Computed values

When KLaBiScO6 (Pc) is calculated with r2SCAN meta-GGA, the bulk modulus B0 is 139 GPa.
We ran r2SCAN meta-GGA on Fe2NiPt2Cu (Fdd2) and found that its bulk modulus B0 is 207 GPa.
When BeGe2O5 (Pnnm) is calculated with r2SCAN meta-GGA, the bulk modulus B0 is 174 GPa.
We ran r2SCAN meta-GGA on Ba3Rh2O9 (P6_3/mmc) and found that its bulk modulus B0 is 68 GPa.
When YMnGe (P-62m) is calculated with r2SCAN meta-GGA, the bulk modulus B0 is 81 GPa.
When TiCl3F (I41/a) is calculated with r2SCAN meta-GGA, the bulk modulus B0 is 8 GPa.
We ran r2SCAN meta-GGA on Ni2Pd3Pt5 (P4/mmm) and found that its bulk modulus B0 is 227 GPa.
We ran r2SCAN+rVV10 on Sr13Pd2 (P-1) and found that its bulk modulus B0 is 14 GPa.
When Li2Te (Pnma) is calculated with r2SCAN+rVV10, the bulk modulus B0 is 28 GPa.
When Zn6SnO8 (Fm-3m) is calculated with r2SCAN meta-GGA, the bulk modulus B0 is 159 GPa.
When BeAl2SiN4 (Pc) is calculated with r2SCAN meta-GGA, the bulk modulus B0 is 221 GPa.
We ran r2SCAN meta-GGA on Pb3HfO8 (P2) and found that its bulk modulus B0 is 138 GPa.
We ran r2SCAN meta-GGA on NaLi2TaO4 (C2/c) and found that its bulk modulus B0 is 77 GPa.
When AgVMoTeO8 (P2_1/c) is calculated with r2SCAN meta-GGA, the bulk modulus B0 is 40 GPa.
When Ti6Ni17Ge4Si3 (I4mm) is calculated with GGA-PBEsol, the bulk modulus B0 is 207 GPa.
When Cu11Mg4Sn4SbTe20 (I-42m) is calculated with r2SCAN+rVV10, the bulk modulus B0 is 51 GPa.